First-principles data

## tetragonal Ti3Mo2Pt (space group P4/mmm), at p = 4 GPa
MS2 results
density of states within about 0.2 eV of the Fermi energy: 0.998 states/eV per atom

## tetragonal TaIrRhZn (space group I-4m2), +1.5% strain along the [001] axis, no transverse cell relaxation
PBEsol results
minimum optical phonon frequency ω_min at the Γ point (imaginary modes negative): 125.7 1/cm

## orthorhombic Mg2RuZn (space group Imm2)
SCAN results
density of states within about 0.2 eV of the Fermi energy: 0.465 states/eV per atom
⟨vF⟩: 4.772 10⁵ m/s

## Cu10InSn (space group C2/m), -2.4% biaxial strain in the (010) plane
r2SCAN results
V/N: 12.8 Å3/atom

## tetragonal MgHgSn2P4 (space group I-4), [001] axis strained uniaxially by +1.6%
HSE06 results
calculated bandgap: 1.28 eV

## hexagonal Ag5Sn (space group P-62m), +1% biaxial strain parallel to (0001)
HSE06 results
remark: doubtful
strain energy per atom: 1.830 meV atom⁻¹

## ScPt2Zn (space group I4/mmm)
rev-vdW-DF2 results
formation energy per atom: -0.98 eV/atom

## rhombohedral Ba2MgRh (space group R3m)
MACE-MPA-0 (machine-learned potential) results
V/N: 39.8 Å3/atom

## Fr2PIBr4 (space group I4mm)
MS0 results
V/N: 43.1 Å3/atom

## α-germanium telluride, +0.75% shear, axes [0001] and [1-100]
HISS+SOC results
calculated bandgap: 0.70 eV
expt.: unstrained GeTe (R3m): optical gap = 0.8 eV (crystalline, approximate absorption edge, probably Burstein-shifted above the true gap)

## CsTlZrF6 (space group P312)
vdW-DF3-opt2 results
reciprocal of the direction-averaged inverse hole effective mass: 5.084 m₀

## rhombohedral InB4NAs4 (space group R3m)
r2SCAN results
average electron effective mass: 0.23 m₀

## trigonal Be4Zn4S7Se (space group P3m1)
PBEsol results
bulk modulus B0: 84 GPa

## CdI2-type vanadium diiodide
LDA+U results
calculated bandgap: 2.73 eV

## spinel zinc gallate, [111] axis strained uniaxially by -1.5%
GFN1-xTB (tight binding) results
V/N: 11.6 Å3/atom

## orthorhombic Sr2Ga3Ge (space group Pmm2), same cell size and shape as Sr2Al3Ge
HSE06 results
density of states within about 0.2 eV of the Fermi energy: 0.238 states/eV per atom

## monoclinic HfTiRuPtSb2 (space group Cc), [010] axis strained uniaxially by +1.6%
PET-MAD-S 1.6 (machine-learned potential) results
V/N: 20.3 Å3/atom

## orthorhombic AlInSbBi (space group Pmm2)
r2SCAN results
V/N: 33.7 Å3/atom

## famatinite Cu3SbS4 (space group I-42m), +2% strain along the [100] axis, no transverse cell relaxation
PBEsol results
density of states within about 0.2 eV of the Fermi energy: 0.292 states/eV per atom
strain energy per atom: 2.497 meV atom⁻¹
uniaxial stress (+ tensile, − compressive): 2.034 GPa

## rhombohedral ZnSc2O (space group R3m)
RPA@PBEsol results
remark: doubtful: it includes the strain energy of another functional's geometry
formation energy per atom: -1.56 eV/atom

## monoclinic YAgSn2S4 (space group P2/m)
TASK results
calculated minimum vertical band gap: 1.581 eV

## tetragonal Sr2Zn2OSe2F2 (space group I4/mmm)
LDA results
average ε∞: 5.383
n_avg (long-wavelength limit, mean over directions): 2.320
optical anisotropy Δn (ne − no): -0.278

## trigonal SrCd2O3 (space group P-3m1)
PBEsol results
V/N: 14.1 Å3/atom

## CsCl-type rhodium aluminide
LDA results
V/N: 12.9 Å3/atom

## rhombohedral LuCoH6 (space group R-3m), +1.5% biaxial strain parallel to (0001)
PBEsol+DMFT results
maximum long-time d-shell magnetic moment in the paramagnetic phase: 0.000 Bohr magnetons
max. instantaneous d moment: 1.234 Bohr magnetons

## triclinic Cu2InGaSe3S (space group P1)
rSCAN results
calculated minimum vertical band gap: 0.431 eV

## hexagonal TiPtGa (space group P63/mmc)
PBEsol results
V/N: 14.9 Å3/atom

## monoclinic MgSnO3 (magnesium metastannate) (space group P21/m), same cell size and shape as MgGeO3
G0W0+BSE results
index of refraction n at a wavelength of 589 nm accounting for electron-hole attraction: 1.904

## hexagonal ZrAgGa (space group P63/mmc)
LDA results
density of states within about 0.4 eV of the Fermi energy: 0.709 states/eV per atom

## orthorhombic InAlN2 (space group Pmn21), [010] axis strained uniaxially by -0.8%
PET-MAD-S 1.6 (machine-learned potential) results
V/N: 12.7 Å3/atom

## trigonal BaGaBi (space group P3m1)
LDA results
G_VRH: 21.29 GPa
Hill-averaged Young's modulus: 54.18 GPa
C11: 73.10 GPa
C12: 22.58 GPa
C13: 30.15 GPa

## trigonal In2GaN3 (space group P-3m1), [0001] axis strained uniaxially by +1.5%
HSE06 results
calculated bandgap: 1.41 eV